DFT results

With r2SCAN+rVV10, we obtain for Cr2AlC (space group R3m) a DOS near EF (about ±0.2 eV) of 0.753 states/eV per atom and a Fermi-surface average of vF of 2.766 10⁵ m/s.